Computed values

- Ba$_{2}$SbSnP (P2$_{1}$/m), (010) facet, t$_{film}$ = 4.6 Å: HSEsol theoretical E$_{g}$ (direct) 0.826 eV
- W2ReS4Se2 (Cm), sheet, 1 layer: rVV10 theoretical band gap 0.00 eV